* O_i near the amorphous SiO2/amorphous InGaZnO4 interface, model 2, 1.9 Å deep in the amorphous SiO2 measured from interface #2, number of bonds: 1 to O for charge +1 e, 1 to In and 1 to Si for charge -2 e: HSE (remark: one site in one model; shallow levels aren't counted; includes a wider rearrangement of the stack; the defect moves or rebonds away from this site) stable charge state q at EF = EV (amorphous InGaZnO4) 1 e, stable charge state at the CBM of amorphous InGaZnO4 -2 e